When a surface O atom (bonded to Si, and to Ga of the adsorbate; level with the adsorbate-free surface's top heavy atom; one of 2 alike) beside the adsorbed product of the step O-H* + O-GaEt2* → (O)2GaEt* + C2H6 (earlier: GaEt3 binds at O-H and loses Et as C2H6) on SiO2 (amorphous, 4.1 surface OH per nm²) (at a coverage of 0.69/nm²) is calculated with PBEsol ΔSCF on r2SCAN+rVV10 geometries (remark: its lab check passed, but had no case like this; one small patch, and a learned potential made the glass; the surface is metastable, as it has a lower form; the product may have lower forms), the O 1s core ionization energy (relative to the vacuum level of the surface with no adsorbate, calibrated using one experimental peak) is 537.35 eV and the O 1s CLS relative to the substrate component is -0.81 eV.

We ran HSE06 ΔSCF on r2SCAN+rVV10 geometries on a surface O atom (bonded to 3 Hf; 1.8 Å below the surface's top heavy atom; one of 4 alike) of aminated monoclinic HfO2(001), with 3.8 bridging NH2 and 3.8 bridging OH per nm² (remark: its lab check passed, but had no case like this; the surface is metastable, as it has a lower form) and found that its binding energy E_b of the oxygen 1s level with respect to the vacuum level on a scale anchored to one measured peak is 534.56 eV and its O 1s CLS relative to the substrate component is -0.14 eV.